Computed values

Pm-3m TiIr3(111) on R-3m PdCoO2(0001) by r2SCAN+rVV10 → work of separation 5.46 J/m², shortest distance across 2.69 Å, contact potential 0.427 eV
Pbcn Mo2C(010) on C2/m ZnV2O6(001) by r2SCAN+rVV10 with HSE06 band edges (remark: this method failed a lab check: a barrier's change between two metals on one substrate) → electron barrier 0.807 eV, hole barrier 2.78 eV
cubic TmAu(100) on top of tetragonal yttrium disilicide (001) by r2SCAN+rVV10 → work of separation 2.78 J/m², shortest distance across 2.69 Å, contact potential -0.916 eV
cuprite cuprous oxide (111)/tetragonal barium calcium tungstate (101) by r2SCAN+rVV10 with HSE06 band edges → valence offset (film less substrate) 1.16 eV, conduction offset (film less substrate) -1.13 eV
rhombohedral thallium bismuth sulfide (0001) on top of cubic rubidium hexachlorotellurate (111) by r2SCAN+rVV10 → work of separation 0.153 J/m², shortest distance across 3.58 Å, interface dipole 0.182 eV
hexagonal technetium(10-11) on top of orthorhombic zirconium monosilicide (111) by r2SCAN+rVV10 → work of separation 4.81 J/m², shortest distance across 2.46 Å, contact potential 0.624 eV
bilayer with In2Se3-oct on top of ZrSeS by r2SCAN+rVV10 → binding energy 13.3 meV/Å², spacing 3.34 Å, interface dipole -0.0281 eV
cubic barium oxide (100)/cubic copper tantalum selenide (100) by r2SCAN+rVV10 with HSE06 band edges → valence offset (film less substrate) 0.0447 eV, conduction offset (film less substrate) 0.877 eV
Pnma ScAlO3(001) on P-3m1 Hf2N2S(01-11) by r2SCAN+rVV10 → work of separation 1.23 J/m², shortest distance across 2.07 Å, interface dipole -0.393 eV
cubic aluminum phosphide (111)A/rhombohedral RbTmO$_2$(10-14) by r2SCAN+rVV10 with HSE06 band edges (remark: 4f levels left out) → valence offset (film less substrate) 2.83 eV, conduction offset (film less substrate) -0.0213 eV
tetragonal barium molybdate (001) on top of cubic strontium titanate (100) by r2SCAN+rVV10 → work of separation 1.19 J/m², shortest distance across 2.16 Å, interface dipole -0.515 eV
R3c Ag3AsSe3(11-20) on P-3m1 BaMg2P2(10-11) by r2SCAN+rVV10 → work of separation 0.857 J/m², shortest distance across 2.43 Å, interface dipole 1.50 eV
cubic zinc gallate (100)/spinel cobalt(II,III) oxide (100) by r2SCAN+rVV10 with HSE06 band edges → valence offset (film less substrate) -1.49 eV, conduction offset (film less substrate) -0.269 eV
Pbcn Mo2C(101) on P3121 Te(10-10) by r2SCAN+rVV10 → shortest distance across 2.63 Å, interface dipole -0.559 eV
fcc copper(110) on a cubic cesium bromide (110) substrate by r2SCAN+rVV10 with HSE06 band edges (remark: this method failed a lab check: a barrier's change between two metals on one substrate) → electron barrier 2.09 eV, hole barrier 3.48 eV
orthorhombic yttrium fluoride (010) on top of orthorhombic potassium peroxide (010), lattice match 3 by r2SCAN+rVV10 → work of separation 0.405 J/m², shortest distance across 2.09 Å, interface dipole 2.08 eV
monolayer SnO on Zn(10-10) by r2SCAN+rVV10 → change of vacuum level on adding the sheet -0.394 eV
rhombohedral RbErO$_2$(0001) on top of tetragonal yttrium phosphate (100) by r2SCAN+rVV10 → work of separation 0.306 J/m², shortest distance across 3.13 Å, interface dipole -0.646 eV
bilayer with MoSTe on top of hafnium disulfide by r2SCAN+rVV10 (remark: unreliable, as it has next to no gap) → binding energy 16.4 meV/Å², spacing 3.62 Å, interface dipole -0.512 eV
rhombohedral NaHoS$_2$(0001) on top of rock-salt sodium hydride (100) by r2SCAN+rVV10 → work of separation 0.390 J/m², shortest distance across 2.15 Å, interface dipole -1.72 eV
orthorhombic lead zirconate (100) on top of perovskite yttrium scandate (001) by r2SCAN+rVV10 → work of separation 1.19 J/m², shortest distance across 2.10 Å, interface dipole -0.303 eV
rhombohedral cadmium cyanamide (01-12)/cubic barium stannate (110) by r2SCAN+rVV10 with HSE06 band edges → valence offset (film less substrate) 1.76 eV, conduction offset (film less substrate) 2.77 eV
orthorhombic copper monotelluride (001) on a rock-salt lithium fluoride (100) substrate by r2SCAN+rVV10 with HSE06 band edges (remark: this method failed a lab check: a barrier's change between two metals on one substrate) → electron barrier 6.78 eV, hole barrier 5.07 eV
hexagonal technetium(0001) on top of orthorhombic K$_2$PtS$_2$(011) by r2SCAN+rVV10 (remark: this method failed a lab check: work of separation) → work of separation 1.04 J/m²